formula, space group, case, functional, remark, electron affinity [eV], measured
SnGeS2Se2, No. 6, "atomically thin sheet, 2 layers thick", PBE+D3(BJ), doubtful, 5.4, -
(0001)-oriented ilmenite SnMgO3 surface, -, 18.8 Å thick film, revPBE+D3(BJ), -, 3.3, -
(11-20)-oriented AlGaInAs3 surface, No. 156, 6.2 Å thick film, hybrid DFT (HSE06), -, 4.5, -
Pt2HfS6, -, atomically thin sheet, PW91, -, 4.7, -
CrNbO4, I-4m2, "(100) surface, 7.7 Å film", DFT (LDA), -, 5.0, -
(11-20)-oriented AlBaSiH surface, No. 156, 10.8 Å thick film, HSE03, -, 3.1, -
(11-20)-oriented Zn2SSe surface, No. 160, 5.9 Å thick film, hybrid DFT (HSE06), -, 3.3, -
Sb4SSe2Te3, -, "neutral antisite Te on the Se sublattice (6-fold site) in a sheet, supercell of 20 atoms", HSE06@PBE, doubtful, 3.8, -
(0 0 1)-oriented rocksalt PbTe surface, -, 16.1 Å thick film, DFT (PBE), -, 3.7, PbTe (Fm-3m): electron affinity 4.6 eV
K2PtH4, I4/mmm, "(100) surface, 8.5 Å film", PBE0@PBE, -, 1.7, -
(1 1 0)-oriented AlScN2 surface, No. 123, 12.9 Å thick film, hybrid DFT (HSE06), -, 1.9, -
α-SnO, P4/nmm, "sheet, 4 layers", DFT (LDA), -, 4.3, "SnO (P4/nmm): electron affinity 3.8 eV (printed film about 4 nm thick, UPS)"
(0 1 0)-oriented LiAuTe4 surface, No. 13, 13.1 Å thick film, PBE+D3(BJ), -, 3.7, -
(11-20)-oriented AlGaNAs surface, No. 156, 3.6 Å thick film, DFT (PBEsol), -, 3.4, -
(11-20)-oriented Sn2Si3C4Ge surface, No. 156, 3.4 Å thick film, DFT (r2SCAN), -, 3.8, -
(10-10)-oriented 2H-SiC surface, No. 186, "16.1 Å slab, dangling bonds saturated with H", DFT (r2SCAN), -, 2.2, -
(11-20)-oriented wurtzite SiGe surface, -, "11.9 Å slab, dangling bonds saturated with H", DFT (LDA), -, 3.5, -
(11-20)-oriented MgSiN2 surface, No. 166, 7.1 Å thick film, DFT (LDA), -, 3.1, -
H5As3O10, P-1, "sheet, 2 layers", rev-vdW-DF2, -, 4.5, -
(0 1 0)-oriented monoclinic KO3Cl surface, -, 5.6 Å thick film, PBE0@PBE, -, 0.7, -
(1 0 0)-oriented ZrO2 surface, No. 12, 12.6 Å thick film, revPBE, -, 2.6, ZrO2 (phase not stated): electron affinity 2.07 eV
As2Se3, -, sheet, DFT (PBE), -, 4.5, -
(1 0 0)-oriented SnSiO4 surface, No. 4, 9.3 Å thick film, DFT (PBEsol), -, 5.7, -
(11-20)-oriented Si2GeSn surface, No. 156, "8.2 Å slab, dangling bonds saturated with H", hybrid DFT (HSE06), -, 3.1, -
RbNaLi2O2, Pmn21, "(100) surface, 6.9 Å film", DFT (PBE), -, 1.5, -
SnGe, P63mc, "(10-10) surface, 11.2 Å film, hydrogen-capped", r2SCAN+D3(BJ), -, 3.8, -
GaInSeTe, No. 156, "atomically thin sheet, 2 layers thick", r2SCAN+D3(BJ), doubtful, 4.2, -
(11-20)-oriented YNaF4 surface, No. 166, 7.7 Å thick film, vdW-DF, -, 1.5, -
CdZnSe2, Cm, "(010) surface, 4.1 Å film", DFT (PBEsol), -, 3.6, -
(11-20)-oriented ZnCdS2 surface, No. 156, 7.9 Å thick film, PBE0@PBE, -, 3.3, -
WSTe, -, atomically thin sheet, HSE06@PBE, doubtful, 4.1, -
(0 1 0)-oriented TiGeO4 surface, No. 65, 16.3 Å thick film, DFT (r2SCAN), -, 6.6, -